Compound, Symmetry, Functional, net magnetic moment μ [μB per atom]
ZrFeAl3, Pnma, r2SCAN meta-GGA, 0.00
Co2NiSi, Fm-3m, r2SCAN meta-GGA, 0.82
MnCrVS4, Cm, r2SCAN meta-GGA, 0.00
Cs2TlMoF6, Fm-3m, r²SCAN+U, 0.30
TiRhSn, P-62m, r2SCAN meta-GGA, 0.11
Tl2Cr2VSe6, C2/m, r2SCAN meta-GGA, 0.65
La5Mg4Ag, P4/mmm, r2SCAN meta-GGA, 0.03
elpasolite K2NaCrF6, -, r²SCAN+U, 0.30
Ca2MnN3, P-1, r2SCAN meta-GGA, 0.00
La2Y2Sn2O, I4/mmm, r2SCAN meta-GGA, 0.25
Co2Fe3Nb(PO4)6, R3, r²SCAN+U, 0.03
MnSnO3, Pnma, r²SCAN+U, 0.00
Cu2CrF6, Pnnm, r²SCAN+U, 0.22
TlAgNpCl6, P-31c, r²SCAN+rVV10, 0.33
LaNi2, P6/mmm, r2SCAN meta-GGA, 0.00
V5As3, I4/mcm, r2SCAN meta-GGA, 0.00